crystal & case & method & electron work function [eV] & measured \\
\hline
fcc copper(1 1 1) surface & 6.3 Å thick layer & rSCAN & 4.87 & work function = 4.94 eV (fcc, single crystal, (111) face, photoemission) \\